Computed values

formula & case & method & remark & A$_{iso}$(17O) of the atom with the highest spin population, q = -1 [MHz] \\
\hline
interstitial O near the interface of orthorhombic Hf0.5Zr0.5O2(100) on amorphous SiO2 & 1.2 Å into the amorphous SiO2 from interface 1, bonded to 1 O + 1 Si at charge +2, bonded to 1 Hf + 1 Si at charge -2 & HSE06 & one site in one model; this method missed its lab check & -41.7 \\